Computed values

When the first transition state in the aqueous cleavage of the Al-O bond of Al(OH)2(H2O)-OSi(OH)3 (a cluster model of a silicate of Al) by H2PO4⁻ (3 further explicit waters, etchant at 1 mol/L, a path on which the metal first binds the new group; at this point: Al-O forms and H transfer) is calculated with ωB97M-V/SMD//B3LYP-D4, the Wiberg index of the scissile Al–O bond to the leaving group is 0.57, the partial charge on the central Al from IAO population analysis is 1.50 e, the q<sub>IAO</sub>(leaving O) is -1.07 e and the Wiberg bond order of the Al–O bond being formed is 0.13.
When the second transition state in the aqueous cleavage of the Al-O bond of Al(OH)2(H2O)-OSi(OH)3 (a cluster model of a silicate of Al) by H2O2 (keeping its O-O bond) (3 further explicit waters, etchant at 1 mol/L, a path on which the metal first binds the new group; at this point: H transfer) is calculated with ωB97M-V/SMD//B3LYP-D4, the Wiberg index of the scissile Al–O bond to the leaving group is 0.58, the partial charge on the central Al from IAO population analysis is 1.54 e and the q<sub>IAO</sub>(leaving O) is -1.07 e.
When the intermediate that forms as H<sub>3</sub>PO<sub>4</sub> cleaves the Al–O bond of an aqueous AlF<sub>2</sub>(H<sub>2</sub>O)-OAl(OH)<sub>2</sub>(H<sub>2</sub>O) cluster representing Al<sub>2</sub>O<sub>3</sub> (3 further explicit waters, etchant at 1 mol/L, a path on which the metal first binds the new group; at this point: with the bond whole and a new group other than water on the metal) is calculated with ωB97M-V/SMD//B3LYP-D4, the Wiberg index of the scissile Al–O bond to the leaving group is 0.37, the partial charge on the central Al from IAO population analysis is 1.57 e and the q<sub>IAO</sub>(leaving O) is -0.88 e.
When the transition state in the aqueous cleavage of the Al-O bond of Al(OH)2(H2O)-OAl(OH)2(H2O) (a cluster model of Al2O3) by HBr (3 further explicit waters, etchant at 1 mol/L, its parts already together, direct path with no adduct; at this point: Al-Br forms and Al-O breaks) is calculated with ωB97M-V/SMD//B3LYP-D4, the Wiberg index of the scissile Al–O bond to the leaving group is 0.09, the partial charge on the central Al from IAO population analysis is 1.32 e, the q<sub>IAO</sub>(leaving O) is -0.94 e and the Wiberg bond order of the Al–Br bond being formed is 0.75.
We ran ωB97M-V/SMD//B3LYP-D4 on the first intermediate in the aqueous cleavage of the Al-O bond of [Al(OH)3-OSi(OH)3]⁻ (a cluster model of a silicate of Al) by H3PO4 (3 further explicit waters, etchant at 1 mol/L, a path on which the metal first binds the new group; at this point: with the bond whole and a new group other than water on the metal) and found that its Wiberg index of the scissile Al–O bond to the leaving group is 0.57, its partial charge on the central Al from IAO population analysis is 1.52 e and its q<sub>IAO</sub>(leaving O) is -1.07 e.
We ran ωB97M-V/SMD//B3LYP-D4 on the first transition state in the aqueous cleavage of the Al-O bond of Al(OH)2(H2O)-OSi(OH)3 (a cluster model of a silicate of Al) by NH2OH (by its O) (3 further explicit waters, etchant at 1 mol/L, a path on which the metal first binds the new group; at this point: Al-O forms) and found that its Wiberg index of the scissile Al–O bond to the leaving group is 0.57, its partial charge on the central Al from IAO population analysis is 1.50 e, its q<sub>IAO</sub>(leaving O) is -1.07 e and its Wiberg bond order of the Al–O bond being formed is 0.12.
We ran ωB97M-V/SMD//B3LYP-D4 on the first transition state (TS1) along the pathway by which HCl breaks the Al–O bond of Al(OH)<sub>2</sub>(H<sub>2</sub>O)-OAl(OH)<sub>2</sub>(H<sub>2</sub>O) (a cluster representing Al<sub>2</sub>O<sub>3</sub>) in water (3 further explicit waters, etchant at 1 mol/L, its parts already together, a path on which the metal first binds the new group; at this point: Al-Cl forms) and found that its Wiberg index of the scissile Al–O bond to the leaving group is 0.44, its partial charge on the central Al from IAO population analysis is 1.51 e, its q<sub>IAO</sub>(leaving O) is -0.90 e and its Wiberg bond order of the Al–Cl bond being formed is 0.23.
When the transition state in the aqueous cleavage of the Al-O bond of [Al(OH)3-OSi(OH)3]⁻ (a cluster model of a silicate of Al) by OH⁻ (3 further explicit waters, etchant at 1 mol/L, hydrolysis; at this point: Al-O breaks) is calculated with ωB97M-V/SMD//B3LYP-D4 (remark: continuum solvation is poor at so high a charge), the Wiberg index of the scissile Al–O bond to the leaving group is 0.16, the partial charge on the central Al from IAO population analysis is 1.45 e and the q<sub>IAO</sub>(leaving O) is -1.04 e.